DFT results

With r2SCAN+rVV10, we obtain for one He atom in densified amorphous SiO2 (at one cell's bottleneck, in a ring of 8 Si and 8 O atoms, centred 1.96 Å from the nearest atom of the undisturbed glass, closest contact He to O 2.23 Å) (remark: the glass is a bond-switching model) a length of the activated jump of 3.1 angstrom, a maximum displacement of any glass atom between the initial and final states of the hop of 0.2 angstrom, an energy barrier for that single jump from its higher-energy side at coarser settings of 0.19 eV and an Em of that single hop from its lower-energy site (coarser settings) of 0.32 eV.